1. amorphous silver-antimony-selenium (15 at.% Ag, 35 at.% Sb and 50 at.% Se): r2SCAN+rVV10 (remark: a learned potential made the glass) specific heat capacity in the harmonic approximation at 500 K 0.251 kJ/(kg K), specific heat capacity in the harmonic approximation at 600 K 0.252 kJ/(kg K)
2. amorphous In78Ga22 oxide: r2SCAN+rVV10 (remark: a learned potential made the glass) ρ 6.58 g/cm3
3. amorphous Hf18.1La13.1Ti4.3O64.5: r2SCAN+rVV10 (remark: a learned potential made the glass) specific heat capacity in the harmonic approximation at 500 K 0.360 kJ/(kg K), specific heat capacity in the harmonic approximation at 600 K 0.370 kJ/(kg K)
4. amorphous Si:H (23 at.% H, mass density 2.113 g cm⁻³): r2SCAN+rVV10 (remark: a learned potential made the glass; this method failed its lab check; its conductivities tend to be low) Allen-Feldman thermal conductivity at 300 K 0.580 W/m·K, coefficient of thermal diffusivity at 300 K 0.343 mm²/s
5. amorphous Ge50In20Se30: r2SCAN+rVV10 (remark: a learned potential made the glass) ρ 5.409 g/cm3, elastic modulus 50.469 GPa, mean coordination number (MCN) 3.670, average bond length 2.597 Å, energy of formation -0.136 eV atom⁻¹
6. amorphous IZO (In:Zn = 94:6): r2SCAN+rVV10 (remark: a learned potential made the glass; this method failed its lab check; its conductivities tend to be low) Allen-Feldman thermal conductivity at 600 K 0.901 W/m·K
7. amorphous cobalt-aluminum-silicon-boron (60 at.% Co, 19 at.% Al, 7 at.% Si and 14 at.% B): r²SCAN (remark: a learned potential made the glass) specific heat capacity in the harmonic approximation at 100 K 0.237 kJ/(kg K), specific heat capacity in the harmonic approximation at 150 K 0.347 kJ/(kg K), specific heat capacity in the harmonic approximation at 200 K 0.415 kJ/(kg K), specific heat capacity in the harmonic approximation at 250 K 0.458 kJ/(kg K), specific heat capacity in the harmonic approximation at 300 K 0.486 kJ/(kg K), specific heat capacity in the harmonic approximation at 400 K 0.518 kJ/(kg K)
8. amorphous La11.3Al10.9Zr10.9Nb3.3O63.5: r²SCAN (remark: a learned potential made the glass) low-frequency dielectric constant 18.987